## Ag3Zn3Al2(010) slab (space group C2/m, monoclinic), d_slab = 9.1 Å
GGA-PBEsol results
work function: 4.52 eV

## MgZn4S3Te2 (space group R3m, rhombohedral)
HSE03 results
calculated smallest direct gap: 1.073 eV

## KMg2Cd2As3 (space group R-3m), (11-20) surface, 6.6 Å film
HISS results
electron affinity: 3.50 eV

## TiNbC2 (space group P4/mmm)
rev-vdW-DF2 results
calculated band gap: 0.00 eV